Calculated properties

| compound | case | functional | remark | result |
|---|---|---|---|---|
| initially bare Si0.5Ge0.5(100), with buckled dimers (p(2×2)), after adsorbing 3.3 Br per nm² | reaction 1/2 Br2(g) → Br(surface), 1.23 nm² slab cell | rev-vdW-DF2//r2SCAN+rVV10 | r2SCAN+rVV10 missed its lab check on metals; one random arrangement of the alloy | average ΔE of reaction over the coverage range from zero to the present coverage -2.04 eV; mean ΔE_rxn from 1.6 nm⁻² up to this coverage -2.09 eV |
| trimethylsilylated α-cristobalite SiO2(101) (2.4 OSiMe3/nm², 2.4 OH/nm²) | Cl atom (bonded to C of the surface; accepting an H bond from O) of reacted Cl2 (split into CH3Cl (with CH3 from the slab, with no bond to the surface) and Cl (on Si)), surface coverage 0.61 nm⁻² | r2SCAN ΔSCF on r2SCAN+rVV10 geometries | not checked against measurements; one of several forms of this termination; other products may be lower | Cl 2p3/2 core-electron binding energy shift (ΔCEBE) relative to Cl bound to Cl in an isolated Cl2 molecule -2.81 eV; initial-state component of the Cl 2p3/2 binding-energy shift with respect to Cl bonded to one other Cl in the free Cl2 molecule -1.70 eV; core-hole relaxation part of ΔEB(Cl 2p3/2) w.r.t. Cl bound to a neighbouring Cl in gas-phase Cl2 -1.11 eV |
| monoclinic (P21/c) HfO2 | clamped to the polar phase's (011) plane at +3% biaxial strain, in its own lowest orientation | r2SCAN+rVV10 | not checked against measurements | average low-frequency dielectric constant at constant strain 19.1; static permittivity normal to the film (at fixed strain, with its long axis at about 45° to the film's normal, its twofold axis in the film's plane and the normal within its obtuse angle) 19.8; ε∞ (mean) 4.76; smallest principal component of the clamped static dielectric tensor 16.2; intermediate principal static κ at fixed strain 20.3; maximum principal static dielectric constant, strain-clamped 20.7 |
| underdense amorphous InGaZnO4 of density 5.24 g/cm³ | Ga atom (bonded to 4 O; 3.63 Å from the defect) at an O vacancy holding one H (charge +1; as H on metal; the missing O was bonded to 2 In, 1 Ga and 1 Zn; nearest metals Ga at 1.8 Å, Zn at 2.0 Å, In at 2.5 Å, In at 3.1 Å and In at 3.7 Å) | HSE06 on r2SCAN geometries | such values missed their lab check; a learned potential made the glass; the sign means little, as η is near 1 | NQCC C_Q for Ga-71 -14.7 MHz |